rev-vdW-DF2 gives a vertically stacked bilayer of HfSSe over SnS<sub>2</sub> (HfSSe ordered Se-Hf-S from below) in AbC CbA stacking (site order bottom to top, uppercase = anion, coherently strained layers) (remark: not checked against measurements) a ΔV (top vacuum − bottom vacuum) of -33.8 mV.
r²SCAN+rVV10 predicts that a surface Hf atom (bonded to 6 O, and to I of the adsorbate; 1.3 Å below the adsorbate-free surface's top heavy atom) beside reacted HI (split into I (on Hf) and H (on O)) on clean m-HfO<sub>2</sub>(-111) (coverage = 0.76/nm2) (remark: other products may be lower) has a smallest bonded Hf–O distance of 2.05 Å, a length of the longest hafnium–oxygen bond of 2.21 Å and a bond length between surface Hf and adsorbate I of 2.96 Å.
r²SCAN+rVV10 gives Ta(NMe2)5 adsorbed on Si(111), with one Cl on each top Si atom (non-dissociative adsorption, θ = 0.87 nm⁻²) (remark: the gap nearly closes, so it's sensitive to the cell and method) an E<sub>def</sub>(surface) of 0.00 eV, a deformation energy of the adsorbate of 0.06 eV, an interaction term of the adsorption energy, with adsorbate and surface in their deformed geometries of -0.64 eV and a nonlocal dispersion contribution to the adsorption energy of -0.53 eV.
PBEsol on HSE06 geometries predicts that an O vacancy with added 2 H (charge +2; 1.2 Å into the amorphous SiO2 from the interface at the Si face (0001) of 4H-SiC; nearest its centre are O at 1.2 Å, O at 2.1 Å and Si at 2.2 Å) in a stack of SiO<sub>2</sub> on polar 4H-SiC surfaces (remark: atoms' shifts narrowly missed their lab check; one small model of the interface; the passivant doesn't stay bonded at the defect) has a defect-induced C 1s BE shift without final-state effects (one atom 3.8 Å from the defect center, lower signed value of the 2 site types there) of 1.02 eV, an initial-state C 1s core-level shift (CLS) in binding energy due to the defect for a single atom at 3.8 Å from its centre (higher in value of 2 inequivalent sites there) of 1.49 eV, an initial-state Si 2p binding energy shift due to the defect, for a single atom 4.1 Å from the defect centre of 0.46 eV, an initial-state C 1s binding energy shift due to the defect, for a single atom 4.3 Å from the defect centre of 3.19 eV, an initial-state Si 2p binding energy shift due to the defect, for a single atom 4.8 Å from the defect centre of 0.99 eV and an initial-state C 1s binding energy shift due to the defect, for a single atom 5.9 Å from the defect centre of 0.32 eV.